Calculated properties

Al2PSb (P-4m2), neutral Al-on-P antisite, 32-atom cell, from the pure elements by LDA (remark: doubtful: it includes the strain energy of another functional's geometry) => defect formation enthalpy ΔH_f 2.85 eV
PtCoO2 delafossite, (11-20) slab, thickness t = 7.0 Å by r2SCAN+rVV10 => DOS within ~0.2 eV of E_F 0.393 states/eV per atom